DFT results

- O vacancy close to the o-Hf0.5Zr0.5O2(100)/a-SiO2 heterointerface, within a-SiO2, 2.1 Å beyond interface 2, first shell of 2 Si: HISS (remark: one site in one model; not converged with the cell's size; the same calculation in HSE06 missed its lab check) defect effective U parameter centered on charge state +1 -1.81 eV